According to r2SCAN, PbCuF4 (space group #140) has a magnetic moment of 0.0 μB/atom.

At the r2SCAN+rVV10 level, La3SnN2 (space group Pmmn) shows a plasma frequency of 2.27 eV, a rms Fermi velocity of 2.86 ×10⁵ m/s, a resistivity times mean free path of 33.3 ×10⁻¹⁶ Ω m², a lowest plasma frequency of 1.06 eV, a highest plasma frequency of 3.39 eV and a resistivity times mean free path along best axis of 16.8 ×10⁻¹⁶ Ω m².

According to r2SCAN, Cu2PdSnS4 (space group #121) has a mean Bader basin volume (Cu) of 13.3 Å³, a mean Bader basin volume (Pd) of 20.1 Å³, a mean Bader basin volume (Sn) of 19.1 Å³ and a mean Bader basin volume (S) of 23.2 Å³.

According to r2SCAN, Na2Cu2Zr3S8 (space group #12) has an electron density of states mass of 2.8 m_e, an effective density of conduction states at 300 K of 1.2e+20 per cm³, a distance to the next conduction band of 0.01 eV, a hole mass of 0.71 m_e, a hole density of states mass of 1.7 m_e and an effective density of valence states at 300 K of 5.6e+19 per cm³.